Calculated properties

When a surface O atom (bonded to H and Si, and to Hf of the adsorbate; 0.2 Å below the adsorbate-free surface's top heavy atom) beside the adsorbed product of the step Al-O-H* + HfCl4 → Al-O-HfCl3* + HCl (earlier: AlMe3 monomer binds at O-H and loses Me as CH4, then H2O replaces the grafted group's Me with OH, releasing CH4 (twice)) on α-cristobalite SiO2(101) surface with 4.9 single silanol groups per nm² (surface coverage 0.61 nm⁻²) is calculated with r2SCAN ΔSCF on r2SCAN+rVV10 geometries (remark: its lab check passed, but had no case like this; the product may have lower forms), the O 1s core-level binding energy (CLBE, from the surface's pre-adsorption vacuum level, aligned to one measured peak) is 539.60 eV, the O 1s BE shift from the substrate signal is 1.63 eV, the ΔBE_initial(O 1s) vs. substrate peak is 1.66 eV and the final-state term of ΔEB(O 1s) relative to the substrate peak is -0.03 eV.